Computed values

WTiC (space group P3m1) / r²SCAN / ΔH_f: -0.56 eV atom⁻¹
Al3Cu2 (space group P-3m1) / GGA-PBEsol / average volume per atom: 14.5 Å3/atom